At the SevenNet-l3i5 (machine-learned potential) level, orthorhombic Zr4TaWAu2 in Pmma (2 + 2 superlattice) shows a shear modulus (Hill average) of 22.18 GPa, a Young's modulus (Hill average) of 62.97 GPa, a Poisson's ratio (Hill average) of 0.419, a longitudinal speed of sound in a polycrystal of 3.727 km/s, a transverse speed of sound in a polycrystal of 1.390 km/s and an elastic Debye temperature of 172.1 K.
At the rVV10 level, a sheet of CaMgSbI shows an electron affinity of 3.72 eV.
At the GGA-PBEsol level, orthorhombic Al2NbVO8 in Pmma (2 + 2 superlattice) (remark: doubtful) shows a mean electron mass of 3.78 m_e.
According to r2SCAN-L, Cr8InGa in P4/m (1 + 1 superlattice) (remark: not the ground state; doubtful) has a calculated band gap of 0.00 eV.
According to r²SCAN, monoclinic BaSrMg2O8 in C2 (2 + 2 superlattice) has an energy of formation of -1.83 eV/atom.
At the TM level, a two-dimensional (2D) nanosheet of CrSCl (two layers, turned 180°, Cl over Cr) (remark: doubtful) shows an ionization energy of 6.58 eV.
At the TM level, B2 TaW shows a volume of 16.7 Å³/atom.
According to LDA, Sc2Al in P63/mmc has a density of states within about 0.4 eV of the Fermi level of 1.129 states/eV per atom.